1. a-SiO2 slab with a surface OH concentration of 4.1 per nm², reaction O-H* + O-In(OH)2* → (O)2In(OH)* + H2O (condensation; following O-H* + InMe3 → O-InMe2* + CH4 and then O-InMe2* + H2O → O-InMe(OH)* + CH4 and then O-InMe(OH)* + H2O → O-In(OH)2* + CH4; the grafted In is bonded to one O and one OH of the surface), 1.45 nm² cell: HSE06-D3(BJ)//r²SCAN+rVV10 with a CCSD(T) cluster correction (remark: not checked against measurements; one patch of a glass that a learned potential made) activation energy Ea 0.33 eV, E(TS) − E(adsorbed products) 0.25 eV, overall barrier height including desorption, max(Ej − Ei) over all states i and later states j 0.95 eV
2. bare Ge(111)-(2×2) surface with adatoms, reaction PCl3(g) → PCl2* + Cl* (dissociative adsorption; PCl2 goes to the Ge adatom and Cl to the Ge rest atom) at an adatom and the nearest rest atom (bare Ge and bare Ge), 1.66 nm² cell: HSE06-D3(BJ)//r²SCAN+rVV10 (remark: r2SCAN+rVV10 missed its lab check on barriers; a barrierless path may exist) activation barrier relative to the adsorbed state 0.88 eV, relative energy of the transition state (zero = separated reactants) 0.09 eV, reverse barrier height Eb,rev 1.95 eV, overall reaction barrier, maximum energy rise from any state to a subsequent state 0.88 eV